When La2NiN in Cmcm is calculated with r²SCAN, the vF (rms) is 4.17 10⁵ m/s, the plasma frequency ωp along a is 3.52 eV, the ħω_p,b is 1.63 eV and the intraband plasma frequency for c-axis polarisation is 4.35 eV.

When HgAu2SnTeS3 in Cm is calculated with r2SCAN+rVV10, the net magnetization is 0.00 μB/atom.

When Sb2OSeS in C2/m is calculated with Boltzmann equation in r2SCAN+rVV10, the average frequency-normalised phonon broadening at 300 K from r2SCAN including dispersion interactions is 9.6 %.

We ran r²SCAN on tristrontium aluminate in Cm and found that its bulk modulus B is 66 GPa.

We ran r2SCAN+U on MnVO4 in Cmcm and found that its theoretical band-gap energy is 0.42 eV.

When Mg2MnNb2O8 in C2/c is calculated with r2SCAN+U, the lowest zone-centre optical mode frequency is 98 cm^-1.

When the Er2NiIn2Sn4 (010) surface in Cmmm (no spin) is calculated with r2SCAN+rVV10, the surface energy per unit area is 0.99 J/m2.

When Ba4GaI3 in C2/m is calculated with HSE, the theoretical band-gap energy is 0.00 eV.

We ran r²SCAN on Fe5Pd in Cmmm and found that its D_calc is 8.52 g cm⁻³, its decomposition energy ΔEd (compound minus competing phases) is 29 meV atom⁻¹, its energy of cohesion is 4.59 eV per atom and its density of states at the Fermi energy is 0.58 per eV per atom.

We ran r²SCAN on Cu2GaAlS4 in I-4 and found that its volume is 18.4 Å³ per atom.

We ran r²SCAN on Sr3TiNb4O15 in Pc and found that its E_form is -3.16 eV per atom.

We ran r²SCAN on half-Heusler YNiSb and found that its D_calc is 7.05 g cm⁻³, its decomposition energy ΔEd (compound minus competing phases) is -57 meV atom⁻¹ and its energy of cohesion is 4.76 eV per atom.

We ran HSE on Cd5Se4S in Imm2 and found that its theoretical band-gap energy is 1.58 eV.

When Mg2Ge3O8 in C2/m is calculated with Boltzmann equation in r2SCAN, the off-diagonal share of the lattice thermal conductivity at 300 K from r2SCAN Boltzmann transport is 2.52 %, the κL,max/κL,min at 300 K (r2SCAN, BTE) is 1.72, the minimum over directions of the lattice thermal conductivity κl at 300 K from r2SCAN Boltzmann transport is 14.27 W m-1 K-1, the r2SCAN BTE mode-averaged phonon linewidth normalized by frequency at 300 K is 1.39 % and the average lattice thermal conductivity at 300 K from the Boltzmann transport equation with r2SCAN is 19.14 W m-1 K-1.

We ran r2SCAN+rVV10 on Ba3Hf2O7 in I4/mmm and found that its D_calc is 7.78 g cm⁻³, its decomposition energy ΔEd (compound minus competing phases) is -1 meV atom⁻¹ and its energy of cohesion is 6.92 eV per atom.

When Lu6WO12 in R-3 is calculated with r2SCAN+rVV10 (remark: without LO-TO splitting), the maximum zone-center phonon frequency (no LO-TO splitting) is 808 cm^-1.

We ran r2SCAN+rVV10 on SnTe in Pm-3m and found that its net magnetization is 0.00 μB/atom.

When Ca3LaGe2 in Pmc2_1 is calculated with GGA-PBEsol, the bulk modulus B is 41 GPa.

When Ni2Mn3O8 in C2/m is calculated with HSE, the volume is 9.9 Å³ per atom.

We ran the Boltzmann equation for a metal (on r2SCAN's electron-phonon coupling, with PBEsol's spin-orbit correction) on Ni5SnAs2 in Immm and found that its conduction-electron mean free path at 300 K calculated with r2SCAN plus any correction for spin-orbit interaction is 5.2 nm, its resistivity due to electron-phonon scattering at 300 K is 29.73 μΩ·cm, its ρ(300 K) for 8 nm × 8 nm wire (r2SCAN, SOC-corrected where applicable) is 29.6 μΩ·cm, its τ_Drude (300 K, r2SCAN, SOC-corrected where applicable) is 9.9 fs, its ρ_max/ρ_min over directions (r2SCAN, SOC-corrected where applicable) is 1.98 and its minimum over directions of the phonon-limited resistivity ρ at 300 K (r2SCAN, with SOC correction if any) is 20.21 μΩ·cm.

When Zr2AlC MAX phase is calculated with r²SCAN, the shear modulus is 98 GPa and the Young's modulus is 236 GPa.

When the La2NiP2 (10-12) surface in P6_3/mmc (no spin) is calculated with GGA-PBEsol, the surface energy per unit area is 1.14 J/m2.

When CaHg3 in P6_3/mmc is calculated with r²SCAN, the net magnetization is 0.00 μB/atom.

When triclinic neodymium orthoborate is calculated with r²SCAN (remark: 4f moments left out), the net magnetization is 0.00 μB/atom.